DFT results

| crystal | symmetry | case | functional | remark | result |
|---|---|---|---|---|---|
| α-cristobalite SiO2(101) with a single-silanol density of 4.9 nm⁻² | - | reaction O-SiH(NMe2)2* + NH2 → O-SiH(NMe2)(NMeCH2)* + NH3 (hydrogen abstraction by a radical; following O-H* + SiH(NMe2)3 → O-SiH(NMe2)2* + HNMe2; the grafted Si is bonded to one O of the surface), calculated in a cell of 1.63 square nanometers | HSE06-D3(BJ)//r2SCAN+rVV10 with a ωB97M-V cluster correction | not checked against measurements | reaction energy (from the separated reactants to the separated products) -0.69 eV; reaction energy (from the separated reactants to the adsorbed products, before desorption) -0.84 eV; desorption energy of the gaseous product 0.15 eV |
| two-atom system of uncharged Rb and Zr in free space | - | state: lowest found, energy reference: free atoms | scalar-relativistic LDA | not checked against measurements | interaction energy (1.3 Å apart) 60.47 eV; interaction energy (1.4 Å apart) 40.97 eV; interaction energy (1.5 Å apart) 27.85 eV; interaction energy (1.6 Å apart) 18.78 eV; interaction energy (1.8 Å apart) 8.109 eV; interaction energy (2 Å apart) 3.145 eV |
| CH3C(CH2)(CH3)NH2* → CH3C(CH)(CH3)NH2* + H* on Ni(111) | - | - | RPBE//rev-vdW-DF2 | - | activation barrier from the adsorbed reactant 0.50 eV |
| CoCp(CO) adsorbed on Co/Si-terminated CoSi2(110) | - | - | rev-vdW-DF2 | - | net Bader charge on the adsorbate -0.20 e; work function change on adsorption (one adsorbate per 1.21 nm²) -0.61 eV; highest harmonic wavenumber of the adsorbate 3161 cm-1 |
| amorphous In-Ga-Zn-O (In:Ga:Zn = 1:2:1) | - | In atom (bonded to 5 O; 3.84 Å from the defect) at an O vacancy holding two H (charge +2; as one H on metal and a hydroxyl; the missing O was bonded to 1 In, 2 Ga and 1 Zn; nearest metals Ga at 1.7 Å, Ga at 2.2 Å, In at 2.4 Å, Zn at 2.5 Å and Zn at 3.6 Å) | LAK on r2SCAN geometries | such values missed their lab check, which had only other elements; a learned potential made the glass | quadrupole coupling C_Q of ¹¹⁵In 239 MHz |
| gas-phase dissociative ionization e⁻ + OsMe → Os + CH3⁺ + 2 e⁻ | - | - | B2GP-PLYP-D3(BJ)//ωB97X-D3(BJ) | not checked against measurements | thermochemical threshold energy at 0 K 12.26 eV |
| elementary step Rh(CH3CH(CH2)CH3)F3* → RhF3* + CH3CH(CH2)CH3* over Al–Rh-terminated RhAl(110) | - | - | r2SCAN+rVV10//rev-vdW-DF2 | this method puts whole depositions too far uphill | reaction energy (each species adsorbed separately) 1.24 eV |
| neutral Si–O bond hydrolysis in SiF3–OSiH3 (SiO2 cluster model) in water | - | 3 additional explicit water molecules, pure water, associative mechanism | r2SCAN-D4/SMD//B3LYP-D4 | this method missed its lab check | Gibbs energy barrier at 25 °C (largest rise from the reactants or any minimum reached first) 28.0 kJ/mol; log10 of the Eyring rate per bond in s⁻¹ (25 °C, in pure water) 7.9 |
| LiAl3 | Pm-3m | Al vacancy defect (VAl) | r²SCAN | not checked against measurements; its lowest form is Li vacancy plus Li on Al's site | migration volume 2.9 Å³; Vineyard attempt frequency 8.2 THz; magnitude of the saddle's imaginary frequency 3.4 THz |
| polar orthorhombic (Pca21) ZrO2 with Ca on 3.12% of the cation sites and compensating vacancies on 1.56% of the O sites | - | (001) film at -3% biaxial strain, one quasi-random Zr31CaO63 cell, uniform polarization reversal through the tetragonal structure | r2SCAN+rVV10 | - | mean travel of the anions relative to the cations 0.574 Å; effective charge of an anion over its travel -2.08 e |
| Ge_Se point defect in suspended monolayer 2H-WSe2 | - | - | rev-vdW-DF2 | such values missed their lab check | transition level above valence band (+1/0) -0.14 eV; transition level below conduction band (+1/0) 1.73 eV; transition level relative to the vacuum level (+1/0) -5.45 eV; transition level above valence band (0/-1) 0.76 eV; transition level below conduction band (0/-1) 0.84 eV; transition level relative to the vacuum level (0/-1) -4.55 eV |
| ordered PbZr0.5Ti0.5O3 | R3m | interstitial Cu atom (Cu_i) | DD-RSH-CAM | a lower state may be missing; less sure for a partly filled d or f shell; this method missed its lab check | transition level above valence band (+2/+1) 2.97 eV; transition level below conduction band (+2/+1) 1.42 eV |
| amorphous indium zinc oxide with an atomic In:Zn ratio of 1:2 | - | Zn atom (with a share of the trapped electrons; neighbours O at 1.95, 1.96 and 2.07 Å; nearest metal In at 2.58 Å; 3.04 Å from the defect) at interstitial H (charge -1; as a hydroxyl; nearest metals Zn at 2.3 Å, Zn at 2.4 Å, Zn at 2.5 Å, In at 2.8 Å and Zn at 3.0 Å) | LAK ΔSCF on r2SCAN geometries | not checked against measurements; a learned potential made the glass; metals trap two of the electrons, and in HSE06 such forms are almost never as stable as charge +1; without the cell's charged background, about 0.2 eV higher per unit of positive charge | core-level Zn 2p binding-energy shift (relative to its element's mean in the defect-free film) -0.10 eV |
| gas-phase reaction BFI2⁻ → BFI + I⁻ | - | - | ωB97M-V//ωB97X-D3(BJ) | not checked against measurements | dissociation energy at 0 K 1.26 eV |
| rutile TiO2 with 2 Al_Ti and 1 V_O per 16-f.u. cell | - | coherent (110) epitaxy on IrO2, most stable of the configurations tested, Cm, axes in the ideal rutile setting with a ≤ b | PBEsol on r2SCAN+rVV10 geometries | not checked against measurements; the rutile cell can't hold a distortion that may lower it; for one orientation of the dopants | mean Born effective charge of O along a -2.77 e; mean Born effective charge of O along b -2.77 e; mean Born effective charge of O along c -2.98 e |
| cyclo[CH(SiCl3)CHCHCHCH] adsorbed on Si-terminated TiSi(210) (axes b < c < a) | - | - | optB88-vdW//rev-vdW-DF2 | the same calculation in rev-vdW-DF2 missed its lab check | adsorption energy (negative if bound) -1.13 eV; formation energy (against HCl(g), SiH4(g), CH4(g) and H2(g)) 2.19 eV |
| the gas-phase dissociative electron attachment e⁻ + Al(OEt)2 → Al(OEt) + OEt⁻ | - | - | CCSD(T)//ωB97X-D3(BJ) | not checked against measurements | thermochemical threshold energy at 0 K 1.08 eV |
| formation of the Zn(NH2)⁺/F⁻ ion pair in electron collisions with free ZnF(NH2) molecules | - | - | CCSD(T)//ωB97X-D3(BJ) | not checked against measurements | thermochemical threshold energy at 0 K 10.09 eV |
| gas-phase EI fragmentation SiHF2I + e⁻ → [SiHFI]⁺ + F + 2e⁻ | - | - | PBE0-D3(BJ)//ωB97X-D3(BJ) | not checked against measurements | thermochemical threshold energy at 0 K 14.22 eV |
| diamond cubic Si | Fd-3m | Au substitutional (AuSi), defect charge -1, concentration 1e20 cm⁻³, carrier-phonon scattering not included | HSE06 (partly with r2SCAN force constants) + T-matrix and Boltzmann transport | the same calculation in r2SCAN missed its lab check on dopants that give free carriers; rough, as its electronic state depends on the k-points; the force constants are rough | mean phonon-defect scattering rate (1 THz) 3.6 ns⁻¹; mean phonon-defect scattering rate (1.5 THz) 110 ns⁻¹; mean phonon-defect scattering rate (2 THz) 580 ns⁻¹; mean phonon-defect scattering rate (3 THz) 220 ns⁻¹; mean phonon-defect scattering rate (4 THz) 150 ns⁻¹; mean phonon-defect scattering rate (6 THz) 130 ns⁻¹ |
| ZnF2 (110) | - | reaction Zn(NMe2)* + F* + HNMe2(g) → Zn(NMe2)2* + HF(g) at a top Zn atom (originally bonded to 5 F), simulation cell with a 1.65 nm² cross-section parallel to the surface | r2SCAN+rVV10 | not checked against measurements; a state may be metastable | reaction energy of the ligand's uptake 1.03 eV |
| Ru | Fm-3m | Zn_Ru at the (111) intrinsic stacking fault, vs. its position in the bulk host | r2SCAN (VASP) | not checked against measurements; the reference site may not be converged | site energy (1.1 Å from the fault's middle, in hexagonal stacking) 0.367 eV; site energy (3.2 Å from the fault's middle, in cubic stacking) 0.077 eV; site energy (5.4 Å from the fault's middle, in cubic stacking) -0.084 eV; site energy (9.8 Å from the fault's middle, in cubic stacking) -0.033 eV |
| gaseous c-C6H12 | - | name: cyclohexane | binary-encounter-Bethe (BEB) theory on Hartree-Fock orbitals with an ωB97M-V threshold | not checked against measurements | total electron-impact ionization cross section at 12 eV 0.328 Å²; total electron-impact ionization cross section at 15 eV 1.68 Å²; total electron-impact ionization cross section at 20 eV 5.03 Å²; total electron-impact ionization cross section at 30 eV 10.2 Å²; total electron-impact ionization cross section at 50 eV 14.6 Å²; total electron-impact ionization cross section at 70 eV 15.6 Å² |
| rearranged form of bare β-Si3N4(0001), after replacing 4.0 N per nm² by 3 F each | - | reaction N(surface) + 3 HF(g) → 3 F(surface) + NH3(g), 1.50 nm² cell | RPBE//r2SCAN+rVV10 | not checked against measurements; a rebuilt layer, which a real surface needn't reach; its edge-sharing tetrahedra may be unusually reactive | mean reaction energy (from zero up to this coverage) -5.40 eV; mean reaction energy (from 2.7 per nm² up to this coverage) -3.36 eV |
| gaseous Rh(CO)(PF3) | - | name: carbonyl(trifluorophosphine)rhodium | ωB97M-V without VV10//ωB97X-D3(BJ) | - | dipole moment 2.97 D |
| 4H-SiC | P63mc | Si on C's site next to interstitial N, 4H polytype, charge +1, on the C site with 4 Si at 1.88 to 1.90 Å, atom: C with 5 Si at 1.95 to 2.10 Å, 2.1 Å from the defect | PBEsol ΔSCF on r2SCAN geometries | such values missed their lab check | core-level C 1s binding-energy shift (relative to the same site in the perfect crystal) 1.55 eV; core-level C 1s binding-energy shift (relative to the mean over C's sites in the perfect crystal) 1.52 eV |
| layered hexagonal (held flat) AlN with Mg on 33.3% of the cation sites and Ta on 16.7% of the cation sites | - | stress-free, one quasi-random Al24Mg16Ta8N48 cell | r²SCAN | not checked against measurements | energy relative to the wurtzite phase -1.0 meV per formula unit |
| amorphous HfO2 surface bearing 6.7 OH groups per nm² | - | reaction O-H* + Hf(MeCp)2Me(OMe) → O-Hf(MeCp)2Me* + MeOH (Hf(MeCp)2Me(OMe) = methoxo(methyl)bis(methylcyclopentadienyl)hafnium) at a full inhibitor layer of trimethoxy(propyl)silane (bound by Si(nPr)(OMe)3 + H* → SiC5H13O2* + CH4O; 2.5 per nm²), 1.19 nm² slab cell, gas phase at 10 Pa | transition-state theory on rev-vdW-DF2//r2SCAN+rVV10 | not checked against measurements; a structure isn't fully relaxed; from a constrained structure, not a true saddle; one patch of a glass that a learned potential made; the final products' energy is unknown; with estimated vibrations | log10 of the net rate per site in s⁻¹, ignoring competing reactions (150 °C) -54.8; log10 of the net rate per site in s⁻¹, ignoring competing reactions (250 °C) -45.1; log10 of the net rate per site in s⁻¹, ignoring competing reactions (350 °C) -38.5 |
| Si3N4 on Si(001) | - | N atom (bonded to 3 Si at 1.78 to 1.84 Å; 2.4 Å from the defect's centre; 2.5 Å into the amorphous Si3N4 from the interface) at an N vacancy (charge -1; 3.3 Å into the amorphous Si3N4 from the interface) in a stack | r2SCAN ΔSCF on HSE06 geometries | atoms' shifts narrowly missed their lab check; one small model of the interface | core-level N 1s binding-energy shift (relative to the mean line inside the amorphous Si3N4 without the defect) -0.54 eV |
| an O vacancy near the interface of monoclinic HfO2(001) on amorphous SiO2 | - | 0.2 Å into the monoclinic HfO2 from interface 1 | TASK | one site in one model; one charge is only metastable; the defect moves or rebonds away from this site; the same calculation in HSE06 missed its lab check | transition level above valence band of monoclinic HfO2 (+2/+1) 6.78 eV |
| amorphous In-Ga-Zn-O (In:Ga:Zn = 3:1:1) | - | O atom (bonded to 1 In, 1 Ga and 1 Zn; 2.83 Å from the defect) at interstitial H (charge -1; as a hydroxyl; nearest metals Zn at 2.3 Å, Zn at 2.4 Å, Ga at 2.5 Å, Ga at 2.6 Å and In at 2.6 Å) | r²SCAN | not checked against measurements; a learned potential made the glass; it may ionize in a larger cell; metals trap two of the electrons, and in HSE06 such forms are almost never as stable as charge +1; without the cell's charged background, about 0.2 eV higher per unit of positive charge; with the core hole its sign may differ | initial-state O 1s binding-energy shift (relative to its element's mean in the defect-free film) -0.24 eV; initial-state O 1s binding-energy shift (relative to the same atom without the defect) -0.02 eV |
| unsupported (101) slab of rutile GeO2 (space group P42/mnm) containing 6 cation layers | - | cell: 2×1, cell area: 46 Å², NH3 uptake: 1 per face per cell | r2SCAN+rVV10 | not checked against measurements; sensitive to the arrangement of H | magnitude of the difference between its faces' vacuum levels 0.00 eV; change in ionisation energy from the bare film (from the bulk band edge, mean of both faces) -1.67 eV |